Relaxed structures from a DFT study of an O vacancy near the interface of amorphous Al2O3 on ZnO(11-20)

They can include metastable forms and reference structures, such as a clean host or a free molecule. Learned potentials proposed many of the starting structures, and made any amorphous part.

A periodic cell (Al50O138Zn64), relaxed in HSE06:
252
Lattice="11.2082 0 0 0 10.4233 0 0 0 24.4161" pbc="T T T"
Zn 7.527 2.709 0.249
O 3.941 7.174 0.5
O 9.66 1.748 0.581
Zn 3.835 5.168 0.605
O 7.552 10.05 0.579
Zn 9.545 10.212 0.577
O 1.861 4.643 0.743
O 7.554 4.605 0.726
O 3.775 2.093 0.828
Zn 1.852 2.633 0.777
O 9.47 7.295 0.821
Zn 1.992 7.93 0.765
Zn 7.625 7.929 0.799
O 1.998 9.827 0.814
Zn 3.744 0.083 0.911
Zn 9.309 5.258 0.907
O 6.712 2.089 2.205
Zn 4.827 7.821 2.25
Zn 6.723 0.135 2.291
Zn 10.342 2.536 2.253
O 4.723 4.661 2.284
Zn 6.636 5.212 2.266
O 6.682 7.215 2.348
O 4.866 9.811 2.327
O 10.379 9.787 2.333
O 1.037 1.988 2.386
Zn 4.87 2.691 2.384
O 10.401 4.539 2.359
O 1.121 7.195 2.423
Zn 10.473 7.83 2.417
Zn 1.03 10.42 2.352
Zn 1.03 5.24 2.463
O 3.903 1.983 3.948
O 9.476 1.977 3.931
Zn 7.612 2.632 3.861
O 7.585 4.608 3.929
O 3.911 7.221 3.904
O 7.61 9.805 3.895
Zn 2.023 2.586 3.983
O 2.018 4.569 4.002
Zn 3.87 5.241 3.955
Zn 9.46 5.181 3.99
O 9.491 7.167 3.995
Zn 2.043 7.849 4.019
Zn 7.622 7.818 3.962
O 2.026 9.821 3.983
Zn 3.903 10.418 3.954
Zn 9.479 10.42 3.956
O 6.715 1.972 5.523
Zn 6.713 10.413 5.543
O 1.097 1.965 5.609
Zn 4.845 2.598 5.567
Zn 10.43 2.576 5.55
O 4.816 4.582 5.56
O 10.43 4.558 5.588
Zn 1.088 5.189 5.628
Zn 6.69 5.203 5.558
O 1.106 7.171 5.622
O 6.706 7.184 5.594
Zn 4.84 7.806 5.553
Zn 10.438 7.791 5.602
O 4.844 9.784 5.557
O 10.428 9.774 5.572
Zn 1.088 10.408 5.601
Zn 7.661 2.562 7.148
O 9.532 1.934 7.194
O 3.923 1.953 7.185
Zn 2.049 2.57 7.225
O 7.642 4.544 7.154
O 2.036 4.55 7.232
Zn 3.9 5.181 7.199
Zn 9.514 5.159 7.227
O 9.52 7.143 7.227
O 3.919 7.162 7.184
Zn 2.046 7.783 7.241
Zn 7.653 7.782 7.212
O 2.041 9.764 7.202
O 7.654 9.759 7.153
Zn 3.91 10.393 7.175
Zn 9.523 10.374 7.222
O 6.758 1.918 8.79
Zn 10.479 2.527 8.814
Zn 4.893 2.562 8.787
O 4.842 4.544 8.816
O 10.456 4.509 8.837
Zn 6.713 5.16 8.766
Zn 10.473 7.746 8.836
Zn 4.868 7.772 8.8
O 4.869 9.748 8.767
O 10.462 9.727 8.84
Zn 1.115 10.377 8.83
Zn 6.742 10.358 8.793
O 1.152 1.937 8.872
Zn 1.117 5.136 8.875
O 1.136 7.122 8.874
O 6.74 7.14 8.859
O 7.661 4.494 10.333
O 9.589 1.845 10.449
O 4.001 1.938 10.415
Zn 7.724 2.513 10.389
O 3.972 7.116 10.429
O 2.071 9.71 10.395
O 7.699 9.687 10.369
Zn 3.923 10.375 10.371
Zn 2.127 2.541 10.491
O 2.044 4.532 10.499
Zn 3.917 5.135 10.45
Zn 9.539 5.074 10.492
O 9.567 7.075 10.462
Zn 2.103 7.743 10.464
Zn 7.701 7.721 10.47
Zn 9.574 10.274 10.526
O 4.941 9.722 11.926
Zn 10.651 2.359 12.018
Zn 6.792 5.064 12.014
O 6.802 1.837 12.066
Zn 4.887 2.495 12.098
O 10.517 4.337 12.071
O 4.889 4.517 12.109
Zn 10.479 7.644 12.105
Zn 4.877 7.727 12.075
Zn 1.245 10.237 12.137
Zn 6.825 10.23 12.075
O 1.324 1.784 12.15
Zn 1.152 5.087 12.232
O 6.75 7.053 12.249
O 1.231 7.151 12.22
O 10.551 9.635 12.172
O 8.023 4.122 13.124
O 8.117 9.237 13.169
O 2.684 9.389 13.221
O 9.27 6.528 13.315
O 9.302 1.486 13.44
O 3.737 1.584 13.398
O 2.464 4.158 13.399
O 3.752 6.777 13.411
Al 7.779 2.441 13.451
Al 4.171 10.302 13.508
Al 9.68 4.798 13.649
Al 3.991 5.022 13.63
Al 7.853 7.554 13.586
Al 2.276 7.741 13.589
Al 2.188 2.387 13.774
Al 9.633 9.931 13.843
O 0.202 5.536 14.313
O 0.565 2.858 14.351
O 5.564 9.962 14.449
O 11.083 0.232 14.628
Al 10.399 1.934 14.848
O 4.921 4.163 14.846
O 6.848 1.961 14.858
Al 10.963 7.131 14.961
O 1.28 8.101 15.044
O 9.501 3.669 15.055
Al 1.274 4.367 15.271
O 7.541 7.41 15.339
Al 6.807 0.223 15.399
O 8.58 10.192 15.557
O 2.397 0.343 15.743
O 2.773 5.532 15.664
Al 0.975 9.811 15.713
O 2.491 2.976 15.78
Al 6.155 3.207 15.951
O 6.852 4.871 16.242
Al 9.019 8.048 16.186
Al 3.78 4.119 16.252
O 4.992 7.686 16.345
Al 6.37 6.563 16.423
O 10.082 1.818 16.596
O 10.266 6.765 16.553
Al 9.937 3.588 16.763
O 0.309 4.408 16.81
Al 3.147 1.488 16.863
O 4.642 2.645 16.913
Al 3.451 6.71 16.976
O 6.345 0.067 17.078
Al 9.45 0.204 17.132
O 11.069 9.738 17.209
O 7.25 2.762 17.363
O 4.504 5.32 17.481
Al 5.014 9.101 17.639
O 1.731 6.799 17.695
O 8.716 8.8 17.742
O 3.931 0.05 17.852
Al 7.389 4.596 17.919
Al 0.151 5.941 17.902
O 7.154 6.562 18.04
O 9.16 4.44 18.124
Al 7.005 1.273 18.233
O 3.858 7.875 18.403
O 2.148 1.604 18.453
O 8.658 0.763 18.636
O 2.763 4.145 18.921
Al 7.579 8.066 18.88
Al 11.078 9.031 18.857
Al 1.308 3.058 19.129
Al 4.484 4.485 19.053
O 10.686 7.307 19.102
Al 2.329 7.638 19.121
O 6.13 9.085 19.146
Al 2.82 0.128 19.188
O 6.238 4.164 19.241
O 0.354 4.755 19.332
O 1.615 9.238 19.286
O 10.853 2.39 19.358
Al 9.957 3.964 19.708
O 6.279 1.474 19.922
Al 9.675 1.279 20.095
O 10.378 9.961 20.192
O 8.639 2.795 20.308
Al 5.719 10.25 20.436
Al 6.965 3.135 20.512
O 2.163 6.641 20.478
O 8.154 7.72 20.502
Al 9.806 6.956 20.62
O 3.913 10.302 20.643
Al 2.333 4.812 20.69
O 4.189 4.736 20.799
O 1.721 3.067 20.904
O 9.477 5.235 20.89
O 6.878 4.376 21.803
O 11.026 7.63 21.754
O 6.637 9.648 21.824
Al 10.872 9.941 21.949
O 1.381 0.161 22.018
O 10.135 1.185 21.969
Al 5.291 5.078 22.107
O 5.458 6.836 22.142
Al 1.601 7.111 22.127
Al 7.1 7.778 22.105
Al 1.639 1.962 22.21
Al 3.14 10.114 22.319
O 1.843 5.298 22.377
Al 8.652 4.943 22.479
O 2.936 8.278 22.516
O 3.301 1.575 22.703
O 8.467 6.779 22.785
O 8.796 3.318 23.112
Al 10.12 2.274 23.371
Al 4.576 7.925 23.39
O 10.157 9.228 23.422
O 0.676 2.723 23.515
O 4.634 4.165 23.499
Al 10.216 7.37 23.532
O 6.122 1.57 23.626
O 10.315 5.335 23.582
O 4.514 9.811 23.558
Al 6.358 10.159 23.59
Al 4.553 2.39 23.658
Al 0.853 5.144 23.779
O 6.385 8.251 23.79
O 0.872 7.022 23.901

A periodic cell (Al50O138Zn64, charge +1, net moment 1 μB), relaxed in HSE06:
252
Lattice="11.2082 0 0 0 10.4233 0 0 0 24.4161" pbc="T T T"
Zn 7.53 2.698 0.251
O 3.934 7.165 0.505
O 9.653 1.74 0.584
Zn 3.831 5.159 0.611
O 7.552 10.042 0.585
Zn 9.543 10.205 0.581
O 1.859 4.636 0.745
O 7.557 4.597 0.718
O 3.771 2.082 0.833
Zn 1.85 2.624 0.778
O 9.469 7.287 0.83
Zn 1.989 7.923 0.767
Zn 7.626 7.925 0.812
O 1.996 9.82 0.805
Zn 3.741 0.073 0.916
Zn 9.309 5.251 0.915
O 6.711 2.08 2.207
Zn 4.826 7.809 2.25
Zn 6.722 0.127 2.294
Zn 10.342 2.527 2.251
O 4.726 4.65 2.285
Zn 6.637 5.2 2.258
O 4.867 9.799 2.329
O 10.382 9.777 2.333
Zn 1.032 10.411 2.345
O 1.035 1.978 2.387
Zn 4.87 2.681 2.384
O 10.403 4.528 2.361
O 1.121 7.184 2.424
O 6.68 7.202 2.354
Zn 10.475 7.822 2.421
Zn 1.032 5.229 2.465
O 9.476 1.967 3.932
Zn 7.613 2.624 3.856
O 7.587 4.598 3.928
O 3.913 7.21 3.909
O 7.613 9.794 3.897
Zn 9.48 10.411 3.949
O 3.906 1.972 3.952
Zn 2.027 2.575 3.976
O 2.024 4.558 4.003
Zn 3.875 5.231 3.952
Zn 9.461 5.172 3.984
O 9.491 7.156 3.999
Zn 2.047 7.839 4.012
Zn 7.623 7.808 3.96
O 2.031 9.81 3.978
Zn 3.907 10.408 3.952
O 6.718 1.964 5.526
Zn 10.436 2.568 5.537
Zn 6.692 5.195 5.549
Zn 4.843 7.798 5.548
Zn 6.717 10.406 5.536
O 1.1 1.956 5.608
Zn 4.849 2.59 5.561
O 10.436 4.549 5.586
O 4.82 4.574 5.563
Zn 1.093 5.18 5.619
O 1.109 7.162 5.622
O 6.708 7.175 5.599
Zn 10.444 7.783 5.593
O 4.849 9.775 5.559
O 10.435 9.765 5.568
Zn 1.094 10.4 5.588
Zn 7.667 2.56 7.136
O 3.93 1.948 7.191
O 9.536 1.93 7.192
Zn 2.058 2.566 7.208
O 2.043 4.545 7.23
O 7.647 4.541 7.156
Zn 3.907 5.176 7.192
Zn 9.517 5.156 7.207
O 9.524 7.139 7.23
O 3.925 7.157 7.191
Zn 2.053 7.778 7.226
Zn 7.659 7.78 7.199
O 2.049 9.757 7.197
O 7.661 9.756 7.156
Zn 3.916 10.389 7.165
Zn 9.528 10.372 7.2
O 6.767 1.921 8.792
Zn 10.492 2.535 8.786
Zn 4.903 2.564 8.779
O 4.849 4.545 8.822
O 10.465 4.515 8.829
Zn 6.716 5.165 8.753
Zn 10.481 7.743 8.817
Zn 4.88 7.772 8.79
O 4.878 9.747 8.767
O 10.472 9.723 8.832
Zn 1.127 10.375 8.812
Zn 6.745 10.364 8.777
O 1.159 1.935 8.867
Zn 1.128 5.138 8.86
O 1.141 7.124 8.875
O 6.752 7.145 8.865
O 7.66 4.504 10.337
O 4.022 1.941 10.424
O 9.598 1.874 10.447
Zn 7.723 2.524 10.378
Zn 3.93 5.137 10.449
O 4.006 7.118 10.443
Zn 2.143 7.745 10.43
O 2.089 9.711 10.387
O 7.7 9.716 10.382
Zn 3.944 10.379 10.363
Zn 2.154 2.546 10.455
O 2.055 4.534 10.493
Zn 9.535 5.074 10.455
O 9.558 7.078 10.476
Zn 7.701 7.751 10.454
Zn 9.571 10.313 10.467
O 4.95 9.715 11.931
Zn 10.685 2.408 11.973
Zn 6.779 5.071 11.997
Zn 10.543 7.699 12.004
O 1.335 1.799 12.13
O 6.818 1.887 12.09
Zn 4.887 2.515 12.107
O 10.511 4.381 12.065
O 4.892 4.538 12.129
Zn 4.9 7.719 12.093
O 10.563 9.676 12.142
Zn 1.283 10.257 12.108
Zn 6.818 10.273 12.07
Zn 1.18 5.081 12.213
O 1.235 7.15 12.189
O 6.812 7.057 12.282
O 8.045 4.207 13.149
O 8.139 9.27 13.17
O 2.683 9.396 13.236
O 9.297 1.519 13.436
O 3.744 1.576 13.401
O 2.48 4.147 13.397
O 3.738 6.788 13.42
Al 7.786 2.511 13.471
O 9.449 6.681 13.54
Al 4.183 10.296 13.509
Al 7.871 7.596 13.613
Al 2.252 7.748 13.565
Al 2.196 2.384 13.741
Al 9.719 4.803 13.661
Al 3.989 5.032 13.662
Al 9.617 10.09 13.708
O 0.585 2.836 14.348
O 0.243 5.465 14.296
O 5.588 9.967 14.442
O 11.039 0.224 14.62
O 6.895 1.958 14.879
Al 10.411 1.95 14.857
O 4.93 4.149 14.857
Al 10.891 7.016 14.88
O 1.113 8.105 14.926
O 9.507 3.659 15.047
Al 1.299 4.34 15.288
Al 6.815 0.215 15.42
O 7.532 7.443 15.352
O 8.595 10.087 15.602
O 2.791 5.519 15.66
Al 0.933 9.799 15.703
O 2.359 0.318 15.755
O 2.482 2.97 15.818
Al 6.161 3.196 15.967
O 6.865 4.871 16.245
Al 3.791 4.095 16.27
O 4.982 7.678 16.348
Al 8.927 8.12 16.277
Al 6.358 6.555 16.43
O 10.197 6.857 16.471
O 10.071 1.821 16.592
Al 9.916 3.594 16.771
O 0.268 4.457 16.78
Al 3.132 1.463 16.872
O 4.649 2.61 16.903
Al 3.458 6.689 16.989
O 6.348 0.067 17.093
Al 9.451 0.225 17.165
O 11.036 9.715 17.194
O 7.255 2.766 17.376
O 4.516 5.302 17.487
O 1.717 6.808 17.669
Al 5 9.085 17.662
O 8.706 8.815 17.845
O 3.911 0.027 17.85
Al 7.384 4.598 17.934
Al 0.149 5.94 17.915
O 7.147 6.573 18.04
O 9.158 4.459 18.127
Al 6.995 1.28 18.256
O 3.855 7.843 18.414
O 2.144 1.595 18.462
O 8.654 0.787 18.647
O 2.768 4.14 18.927
Al 7.544 8.058 18.932
Al 11.053 9.017 18.858
Al 4.487 4.486 19.076
O 10.668 7.283 19.083
Al 2.314 7.629 19.118
Al 2.807 0.117 19.199
Al 1.314 3.049 19.152
O 6.105 9.082 19.166
O 6.24 4.163 19.254
O 0.353 4.741 19.313
O 1.597 9.226 19.267
O 10.851 2.384 19.359
Al 9.957 3.96 19.716
O 6.271 1.474 19.938
Al 9.675 1.28 20.115
O 10.368 9.953 20.189
O 8.638 2.798 20.308
Al 6.967 3.135 20.535
O 2.143 6.628 20.471
O 8.143 7.7 20.529
Al 5.707 10.251 20.461
Al 9.8 6.948 20.63
O 3.902 10.295 20.646
Al 2.343 4.807 20.711
O 4.191 4.738 20.814
O 1.721 3.066 20.917
O 9.485 5.228 20.899
O 11.025 7.639 21.744
O 6.88 4.379 21.815
O 6.635 9.64 21.835
O 1.377 0.151 22.01
O 10.133 1.174 21.969
Al 10.869 9.925 21.95
Al 5.293 5.074 22.128
Al 1.596 7.109 22.129
Al 7.096 7.768 22.133
Al 1.637 1.95 22.218
O 5.456 6.831 22.154
Al 3.133 10.105 22.329
O 1.845 5.298 22.385
Al 8.66 4.937 22.497
O 2.933 8.269 22.514
O 3.298 1.565 22.708
O 8.471 6.772 22.8
O 8.796 3.303 23.105
Al 10.119 2.262 23.375
Al 4.571 7.919 23.399
O 10.152 9.221 23.425
O 0.674 2.707 23.519
O 4.63 4.154 23.507
Al 10.209 7.366 23.543
O 6.12 1.561 23.628
O 10.314 5.325 23.586
O 4.51 9.802 23.561
Al 6.355 10.152 23.601
Al 4.55 2.379 23.665
Al 0.852 5.145 23.786
O 6.38 8.243 23.805
O 0.863 7.021 23.898
